At the DFT (r2SCAN) level, AlRh₄SnZn₂ (space group P4/mmm, #123) shows an ε′(633 nm) of 3.1 and an imaginary part of the dielectric function at 633 nm of 19.

At the r2SCAN+rVV10 level, C₁₃H₁₆I₂N₄O (space group P-1, #2) shows an average Bader charge of C of 0.42 e, an average Bader charge of H of 0.16 e, an average Bader charge of O of -1.24 e, an average Bader charge of N of -1.34 e and an average Bader charge of I of -0.69 e.

At the DFT (r2SCAN) level, BaFPRh (space group P4/nmm, #129) shows a CIELAB lightness of 65, a redness (a*) of -8, a CIELAB b* of 9 and a C* of 12.

According to r2SCAN+U, AgCuFe₂O₄ (space group P-6m2, #187) has a Cu–O nearest-neighbor distance of 1.83 Å, a Fe–O nearest-neighbor distance of 2.03 Å and an Ag–O nearest-neighbor distance of 2.09 Å.

At the r2SCAN+rVV10 level, Cs2WSe4 (space group Pnma) shows an electron effective mass along [010] of 0.88 m_0, an electron effective mass along a of 1.6 m_0 and a m_e*[001] of 1.8 m_0.

According to DFT (r2SCAN), F₆GeLiTl (space group P312, #149) has an average volume per atom of 15.4 A^3/atom.

At the DFT (r2SCAN) level, Sr2NbN3 (space group C2/c) shows a C46 of -5.5 GPa.

At the DFT (r2SCAN) level, KIn(SeO4)2 (space group R-3) shows a Se–O nearest-neighbor distance of 1.61 Å, an In–O nearest-neighbor distance of 2.15 Å and a K–O nearest-neighbor distance of 2.99 Å.

According to DFT (r2SCAN), AuGa₂MgSr (space group Imm2, #44) has an interband imaginary permittivity ε″ at 0.5 eV of 39, an interband imaginary permittivity ε″ at 0.75 eV of 18, an interband imaginary permittivity ε″ at 1 eV of 19, an interband imaginary permittivity ε″ at 1.25 eV of 15, an interband imaginary permittivity ε″ at 1.5 eV of 18 and an interband imaginary permittivity ε″ at 2 eV of 22.

At the r2SCAN+rVV10 level, Sr2CaGeN (space group P4/mmm) shows a λ at the reflectance dip of 570 nm and a reflectivity at the dip wavelength of 19 %.

According to hybrid DFT (HSE06), Ba₂CuO₆Pt (space group P-3m1, #164) has a calculated E_g (direct) of 0.42 eV.

At the DFT (r2SCAN) level, scheelite-type Mo₂NaO₈Tm (space group I-4, #82) (remark: 4f levels left out) shows a distance to the convex hull of 0.0 meV/atom and a mass per unit volume of 5.78 g/cm³.

At the r2SCAN with spin–orbit coupling level, AgGaO₈S₂ (space group C2/m, #12) shows a band gap E_g including spin-orbit coupling (r2SCAN) of 3.45 eV.

According to DFT (r2SCAN), AuNiSe₂ (space group R-3m, #166) has a DOS(E_F) (with SOC) of 0.28 per eV per atom.

According to DFT (r2SCAN), Al₂Ni₄Zr₃ (space group C2/m, #12) has a CIELAB lightness of 78, a redness (a*) of 1, a CIELAB b* of 5 and a C* of 5.

According to DFT (r2SCAN), CuHfInS₄ (space group Imma, #74) has a C44 of 42.7 GPa, a C55 of 40.8 GPa and a C66 of 22.8 GPa.